{"formula": "Au4 Ga3 Hf4 In1", "sg": "P-43m", "case": "at 4 GPa", "xc": "DFT (r2SCAN)", "remark": "without LO-TO splitting", "highest zone-center phonon [cm⁻¹]": 204}